Compound; Space group; Theory; Result; measured
rhombohedral bismuth triiodide; R-3; r2SCAN+rVV10; "ρ_calc 5.70 g/cc; signed distance to the hull of all other phases (positive above) -146 meV atom⁻¹; E_coh per atom 2.24 eV/atom"; density 5.778 g/cm³ (trigonal, D0_5 type), cohesive energy 1.62 eV per atom (heats of formation)
osmium diantimonide; Pnnm; DFT (r2SCAN); "ρ_calc 11.07 g/cc; signed distance to the hull of all other phases (positive above) -61 meV atom⁻¹; E_coh per atom 4.46 eV/atom"; density 11.291 g/cm³ (loellingite)
Cu₃TiTa₃O₁₁; R-3c; r2SCAN+U; "ρ_calc 7.72 g/cc; signed distance to the hull of all other phases (positive above) 21 meV atom⁻¹"; -
bismuth titanate; R-3; r2SCAN+U; "ρ_calc 8.46 g/cc; signed distance to the hull of all other phases (positive above) 64 meV atom⁻¹"; Bi4Ti3O12 (orthorhombic, Aea2): density 7.85 g/cm³
SiTeO₄; P2₁/m; r2SCAN+D4; "ρ_calc 4.49 g/cc; signed distance to the hull of all other phases (positive above) 58 meV atom⁻¹"; -
ZrIr₂CdBi₂; I-42d; r2SCAN+rVV10; "ρ_calc 12.43 g/cc; signed distance to the hull of all other phases (positive above) 152 meV atom⁻¹; E_coh per atom 4.91 eV/atom; density of states at the Fermi level 0.43 per eV per atom"; -
Ir₂B; P2₁/m; DFT (r2SCAN); "ρ_calc 17.68 g/cc; signed distance to the hull of all other phases (positive above) 0 meV atom⁻¹; E_coh per atom 7.02 eV/atom; density of states at the Fermi level 0.44 per eV per atom"; -
Cu₃WO₆; Pa-3; r2SCAN+U; "ρ_calc 6.64 g/cc; signed distance to the hull of all other phases (positive above) 21 meV atom⁻¹"; density 6620 kg/m³
strontium orthosilicate; P2₁/c; DFT (r2SCAN); "ρ_calc 4.54 g/cc; signed distance to the hull of all other phases (positive above) -57 meV atom⁻¹; E_coh per atom 6.08 eV/atom"; Sr2SiO4 (phase not stated): density 4.5 g/cm³
LiFeP; P4/nmm; DFT (PBEsol); "ρ_calc 4.02 g/cc; density of states at the Fermi level 0.51 per eV per atom"; -
tungsten sulfoselenide; P-3m1; r2SCAN+D4; "ρ_calc 8.26 g/cc; signed distance to the hull of all other phases (positive above) 19 meV atom⁻¹"; -
YZr2Pt2AuSb4; Cc; DFT (r2SCAN); "ρ_calc 10.11 g/cc; signed distance to the hull of all other phases (positive above) 84 meV atom⁻¹; E_coh per atom 4.92 eV/atom"; -